DFT results

[r2SCAN] Ba2BiGa11O20 in Cm: nearest neighbours (Ga–O) = 1.81 Å, nearest neighbours (Bi–O) = 2.12 Å, nearest neighbours (Ba–O) = 2.56 Å
[r2SCAN] ordered Ba₀.₄Sr₀.₁Ca₀.₅ in P4/mmm: volume = 54 Å³/atom
[r2SCAN+rVV10] K₂TiPoS₂ in Cmcm: energy above hull = 0.0 meV/atom, cohesive energy = 3.95 eV/atom, density = 3.84 g/cm³, formation energy with spin-orbit coupling = -1.364 eV/atom
[HSE06] AgMnSeF2 in P4/mmm: calculated band gap = 0.0 eV